Calculated properties

Crystal & Functional & Closest W-W approach [Å] \\
\hline
Σ19 (116)[1-10] symmetric tilt grain boundary in bcc W & r2SCAN meta-GGA & 2.58 \\